DFT results

- wurtzite GaN, As_N-B_Ga, charge 0, Cs symmetry, local vibrational mode: the highest of 5: r2SCAN Δω_harm (¹¹B→¹⁰B at defect B) 28.3 cm^-1
- m-ZrO2, N_O-Y_Zr, charge +4, at a 3-fold site of O, C1 symmetry, local vibrational mode: the 2nd highest of 3, mainly a stretch of O-N: r2SCAN (remark: its lab check passed, but had no case like this; the structure may be metastable in r2SCAN) isotopic shift in harmonic frequency on replacing the defect's ¹⁴N with ¹⁵N -25.4 cm^-1, harmonic wavenumber shift Δν for ¹⁸O-for-¹⁶O substitution at one oxygen atom 1.27 Å from the defect's nitrogen -23.7 cm^-1